Compound & Space group & Functional & Result \\
\hline
KBSe3 & Cc & r2SCAN+rVV10 & average volume of potassium atoms by Bader partitioning 22.2 Å3; average volume of boron atoms by Bader partitioning 6.5 Å3; average volume of selenium atoms by Bader partitioning 32.0 Å3 \\
YNi$_{4}$Ge & Cmmm & r2SCAN & unscreened Drude plasma energy 4.36 eV; minimum Drude plasma frequency over polarization directions 3.82 eV; energy of the lowest-lying plasmon 16.26 eV; plasmonic FOM (−Re ε/Im ε) at 633 nm 0.48; solar absorptance α$_{s}$ (opaque) 34 %; T$_{vis}$ of a 10 nm film 29 % \\